{"compound": "Sr₄O(SeO₃)Se₂", "space_group": "Pm", "system": "interstitial H atom", "method": "HSE06 hybrid DFT", "(+/-) defect level above the top of the valence band [eV]": 2.37, "(+/-) defect level below the bottom of the conduction band [eV]": 0.98}
{"compound": "CaZrV₂O₈", "space_group": "I4̄m2", "system": "Ca on the Zr site", "method": "HSE06 hybrid DFT", "remark": "further charges may be stable", "(-/2-) defect level above the top of the valence band [eV]": 0.86, "(-/2-) defect level below the bottom of the conduction band [eV]": 3.12}
{"compound": "Hf₃SiO₈", "space_group": "I4̄2m", "system": "Hf self-interstitial", "method": "HSE06 hybrid DFT", "remark": "further charges may be stable", "(4+/2+) defect level above the top of the valence band [eV]": 4.02, "(4+/2+) defect level below the bottom of the conduction band [eV]": 2.30, "(2+/+) defect level above the top of the valence band [eV]": 5.21, "(2+/+) defect level below the bottom of the conduction band [eV]": 1.11, "(+/0) defect level above the top of the valence band [eV]": 5.29, "(+/0) defect level below the bottom of the conduction band [eV]": 1.03}
{"compound": "CuPt-ordered InGaP2", "space_group": "R3m", "system": "Mg on In's site", "method": "DD-RSH-CAM", "(0/-) defect level above the top of the valence band [eV]": 0.04, "(0/-) defect level below the bottom of the conduction band [eV]": 1.52}
{"compound": "delafossite YCuO2", "space_group": "R-3m", "system": "Cl on O's site", "method": "r2SCAN with HSE06 band edges", "remark": "further charges may be stable", "(+/0) defect level above the top of the valence band [eV]": 2.67, "(+/0) defect level below the bottom of the conduction band [eV]": 1.25, "(0/-) defect level above the top of the valence band [eV]": 2.83, "(0/-) defect level below the bottom of the conduction band [eV]": 1.09}
{"compound": "Li₄Ca(BO₃)₂", "space_group": "Pnnm", "system": "substitutional Be impurity at the B site", "method": "HSE06 hybrid DFT", "(+/0) defect level above the top of the valence band [eV]": 0.90, "(+/0) defect level below the bottom of the conduction band [eV]": 5.78, "(0/-) defect level above the top of the valence band [eV]": 1.28, "(0/-) defect level below the bottom of the conduction band [eV]": 5.40}
{"compound": "monoclinic hafnium molybdate", "space_group": "C2/c", "system": "O vacancy, Wyckoff position 8f (0.13, 0.46, 0.66)", "method": "DD-RSH-CAM", "remark": "further charges may be stable", "(2+/+) defect level above the top of the valence band [eV]": 2.95, "(2+/+) defect level below the bottom of the conduction band [eV]": 2.60}
{"compound": "ordered GeTe₀.₂₅Se₀.₇₅", "space_group": "R3m", "system": "substitutional N impurity at the Se site", "method": "r2SCAN+rVV10 with HSE06 band edges", "(0/-) defect level above the top of the valence band [eV]": 0.00, "(0/-) defect level below the bottom of the conduction band [eV]": 0.36}
{"compound": "Ti₂SnO₆", "space_group": "P3̄1m", "system": "Sn self-interstitial", "method": "HSE06 hybrid DFT", "remark": "further charges may be stable", "(4+/3+) defect level above the top of the valence band [eV]": 3.35, "(4+/3+) defect level below the bottom of the conduction band [eV]": 0.12, "(3+/2+) defect level above the top of the valence band [eV]": 3.40, "(3+/2+) defect level below the bottom of the conduction band [eV]": 0.07, "(2+/+) defect level above the top of the valence band [eV]": 3.44, "(2+/+) defect level below the bottom of the conduction band [eV]": 0.03}
{"compound": "Ho2Si4CN6", "space_group": "P21/c", "system": "C vacancy", "method": "HSE06 hybrid DFT", "remark": "further charges may be stable; 4f levels left out", "(-/2-) defect level above the top of the valence band [eV]": 3.46, "(-/2-) defect level below the bottom of the conduction band [eV]": 0.97, "(2-/4-) defect level above the top of the valence band [eV]": 4.36, "(2-/4-) defect level below the bottom of the conduction band [eV]": 0.07}
{"compound": "HfSnSi2O7", "space_group": "C2", "system": "Hf on Si's site", "method": "HSE06 hybrid DFT", "(0/2-) defect level above the top of the valence band [eV]": 3.11, "(0/2-) defect level below the bottom of the conduction band [eV]": 1.05}
{"compound": "ordered Mg₀.₇₅Zn₀.₂₅O", "space_group": "Pm3̄m", "system": "substitutional Ho impurity at the Zn site", "method": "HSE06 hybrid DFT", "remark": "4f levels left out", "(+/0) defect level above the top of the valence band [eV]": 4.17, "(+/0) defect level below the bottom of the conduction band [eV]": 0.03}
{"compound": "CuInSiS4", "space_group": "I-4", "system": "N on S's site", "method": "DD-RSH-CAM", "(0/-) defect level above the top of the valence band [eV]": 2.25, "(0/-) defect level below the bottom of the conduction band [eV]": 1.14}
{"compound": "indium trifluoride", "space_group": "R3̄c", "system": "substitutional Sm impurity at the In site", "method": "r2SCAN with HSE06 band edges", "remark": "4f levels left out", "(+/0) defect level above the top of the valence band [eV]": 1.99, "(+/0) defect level below the bottom of the conduction band [eV]": 4.46}
{"compound": "CaAg₂O₄", "space_group": "I4₁/a", "system": "substitutional Li impurity at the Ca site", "method": "HSE06 hybrid DFT", "remark": "further charges may be stable", "(0/-) defect level above the top of the valence band [eV]": 0.94, "(0/-) defect level below the bottom of the conduction band [eV]": 1.54}
{"compound": "diamond cubic Si", "space_group": "Fd-3m", "system": "Ga on Si's site next to a vacancy of Si", "method": "r2SCAN meta-GGA", "(+/0) defect level above the top of the valence band [eV]": 0.11, "(0/-) defect level above the top of the valence band [eV]": 0.44}
{"compound": "monoclinic hafnium(IV) oxide", "system": "O vacancy complexed with a substitutional C impurity at the O site", "method": "r2SCAN meta-GGA", "remark": "C_O–v_O(+8) may not be converged; C_O–v_O(+6) may not be converged", "(8+/6+) defect level above the top of the valence band [eV]": 0.41}
{"compound": "antiferrodistortive strontium titanium trioxide", "system": "substitutional Ni impurity at the Ti site", "method": "HSE06 hybrid DFT", "remark": "further charges may be stable; By its imaginary polar vibration the perfect crystal would distort at 0 K, and these numbers are for the undistorted form", "(0/2-) defect level above the top of the valence band [eV]": 0.88, "(0/2-) defect level below the bottom of the conduction band [eV]": 2.50}
{"compound": "SrLaMgTaO₆", "space_group": "Pc", "system": "substitutional Y impurity at the Sr site", "method": "r2SCAN with HSE06 band edges", "remark": "further charges may be stable", "(+/0) defect level above the top of the valence band [eV]": 4.83, "(+/0) defect level below the bottom of the conduction band [eV]": 0.97}
{"compound": "Nb₃Sb₂Te₅", "space_group": "I4̄3m", "system": "substitutional I impurity at the Te site, 12d: 0.25, 0.5, 0", "method": "DD-RSH-CAM", "(+/0) defect level above the top of the valence band [eV]": 1.10, "(+/0) defect level below the bottom of the conduction band [eV]": 0.00}
{"compound": "Ca3In2Si3O12", "space_group": "Ia-3d", "system": "interstitial H", "method": "HSE06 hybrid DFT", "(+/-) defect level above the top of the valence band [eV]": 4.06, "(+/-) defect level below the bottom of the conduction band [eV]": 1.61}
{"compound": "Na₂BeB₂O₅", "space_group": "C2/c", "system": "O vacancy, Wyckoff position 8f (0.16, 0.33, 0.66)", "method": "HSE06 hybrid DFT", "remark": "further charges may be stable", "(2+/+) defect level above the top of the valence band [eV]": 2.76, "(2+/+) defect level below the bottom of the conduction band [eV]": 4.00, "(+/0) defect level above the top of the valence band [eV]": 3.43, "(+/0) defect level below the bottom of the conduction band [eV]": 3.33}
{"compound": "chalcopyrite zinc silicon diphosphide", "system": "P on the Si site", "method": "r2SCAN with HSE06 band edges", "(+/0) defect level above the top of the valence band [eV]": 1.72, "(+/0) defect level below the bottom of the conduction band [eV]": 0.27}
{"compound": "stibnite diantimony trisulfide", "system": "S vacancy, Wyckoff site 4c, atomic coordinates 0.2, 0.25, 0.31", "method": "HSE06 hybrid DFT", "remark": "further charges may be stable", "(2+/0) defect level above the top of the valence band [eV]": 1.25, "(2+/0) defect level below the bottom of the conduction band [eV]": 0.59}